Computed values

At the r²SCAN+rVV10 level, Pm-3m TiIr3(110) on Pnma LaFeO3(100) shows a d$_{min}$ (film–substrate) of 1.83 Å and an interface dipole potential of -0.07 eV. At the hybrid DFT (HSE06) level, H_i at the MoSi$_2$(110)/Si(111) interface (1.95×10¹⁴ atoms/cm²) (remark: an idealized interface; the same calculation in r2SCAN failed its lab check) shows an electron injection barrier at the contact of 0.20 eV and a φ$_B$,p of 0.95 eV. At the DFT (r2SCAN) level, Mn3Al on amorphous Al2O3 (remark: a learned potential made the glass) shows a Φ$_m$,vac (separated metal slab) of 4.165 eV and a work of separation W$_{sep}$ without relaxation of 1.660 J/m^2. At the r²SCAN with HSE06 band edges level, the Pd$_2$Si/Cd$_2$SeTe(001) metal-semiconductor junction (remark: this method failed a lab check: a barrier's change between two contacts on one III–V crystal; this method failed a lab check: a barrier's change between two nitrides or other such compounds on Si or Ge) shows an n-type Schottky barrier of 0.04 eV and a p-type Schottky barrier of 1.05 eV. At the r²SCAN+rVV10 level, monoclinic HfS$_3$(001) on top of rhombohedral GeSb$_2$Te$_4$(0001) shows an ideal work of separation of 0.28 J/m^2, a d$_{min}$ (film–substrate) of 3.76 Å and an interface dipole potential of 0.00 eV. At the r²SCAN+rVV10 level, hexagonal Hf(0001) on top of rhombohedral Sb$_2$Te$_3$(0001) shows a d$_{min}$ (film–substrate) of 2.79 Å and an interface dipole potential of -0.01 eV. According to r²SCAN+rVV10 with HSE06 band edges, monolayer InSe on Y(0001) (remark: the sheet didn't stay whole; this method failed a lab check: a barrier's change between two contacts, against spectra) has an n-type Schottky barrier of 0.88 eV and a p-type Schottky barrier of 1.532 eV. At the r²SCAN+rVV10 level, orthorhombic AuSn$_4$(010) on top of cubic Mg$_3$NF$_3$(100) shows a d$_{min}$ (film–substrate) of 2.32 Å and an interface dipole potential of 1.17 eV. According to a dielectric-dependent hybrid with spin–orbit coupling, the interface of β-AlGaO$_3$ with β-In$_{0.5}$Al$_{0.5}$GaO$_3$ on β-Ga$_2$O$_3$(010) has a conduction band discontinuity ΔE$_c$ (positive if higher in β-In0.5Al0.5GaO3) of -1.190 eV, a theoretical band gap E$_g$ of β-AlGaO$_3$ of 6.116 eV and a theoretical band gap E$_g$ of β-In0.5Al0.5GaO3 of 4.691 eV. According to r²SCAN+rVV10, zinc-blende AlSb(110) on top of tetragonal ZnGeP$_2$(110) has an ideal work of separation of 1.06 J/m^2, a d$_{min}$ (film–substrate) of 2.36 Å and an interface dipole potential of -0.50 eV. According to r²SCAN+rVV10, the interface between AgMg(110) and HfO$_2$(101) (tetragonal zirconia structure) has an interface spacing of 2.05 Å. At the HSE06 with spin–orbit coupling level, the interface of Cd$_{0.5625}$Mg$_{0.4375}$S$_{0.5}$Se$_{0.5}$ with InP on InP(110) shows a valence band discontinuity ΔE$_v$ (positive if higher in Cd$_{0.5625}$Mg$_{0.4375}$S$_{0.5}$Se$_{0.5}$) of -1.024 eV, a theoretical band gap E$_g$ of Cd$_{0.5625}$Mg$_{0.4375}$S$_{0.5}$Se$_{0.5}$ of 2.530 eV and a theoretical band gap E$_g$ of InP of 1.384 eV. According to r²SCAN+rVV10, the interface between Na(110) and ZrO2-terminated BaZrO$_3$(001) (cubic perovskite structure) (remark: this method failed a lab check: a work of adhesion's change between two substrates) has an ideal work of separation of 0.54 J/m^2, a work of adhesion W$_{ad}$ (at most 2γ_metal) of 0.53 J/m^2 and a contact angle θ of 0 degrees. At the DFT (r2SCAN) level, an Y$_3$Tl/a-HfSiO$_4$ stack (remark: a learned potential made the glass; this method failed a lab check: effective work function on HfO₂) shows a metal gate effective work function of 3.713 eV. According to r²SCAN+rVV10, cubic ScAl$_3$(100) on top of monoclinic Al$_2$O$_3$(100) has a d$_{min}$ (film–substrate) of 2.32 Å and an interface dipole potential of 0.56 eV. According to r²SCAN+rVV10, Im-3m Na(110) on P21/m V2O5(001) (remark: this method failed a lab check: work of separation) has an ideal work of separation of 3.01 J/m^2.